Simulation summary

rhombohedral Ca2ZrPbO6 (R3), S dopant on an O site (site 1 of 2), 1 out of 24 | DFT-r2SCAN | substitution energy: 3.52 eV
monoclinic Sr5CaZn6 (C2/m), La dopant on a Sr site (site 3 of 3), 1 out of 15 | SevenNet-0 (machine-learned potential) | substitution energy: -0.37 eV
Y2Mo2O7 pyrochlore, Ca dopant on an Y site, 1 out of 8 | DFT-PBEsol | substitution energy: 0.81 eV
tetragonal Hf2TiO6 (P4_2/mnm), Zr dopant on a Ti site, 1 out of 4 | DFT-PBEsol | substitution energy: -1.00 eV
tetragonal Ti2Ru (P4/mmm), Au dopant on a Ru site, 1 out of 8 | OFR2 (remark: doubtful: it includes the strain energy of another functional's geometry) | substitution energy: 1.13 eV
La3CuAl3Si2 (P31m), In substituting for Si, 1 in 6 | r2SCAN+SOC (remark: doubtful: it includes the strain energy of another functional's geometry) | substitution energy: 0.51 eV
MgCd5S4Te2 (P3m1), Br substituting for Te (next to 4 Cd), 1 in 8 | DFT-r2SCAN | substitution energy: 0.03 eV
triclinic Y3Au7Ga4 (P-1), Hg dopant on a Ga site (5-fold site), 1 out of 8 | PET-MAD-S 1.6 (machine-learned potential) | substitution energy: 1.01 eV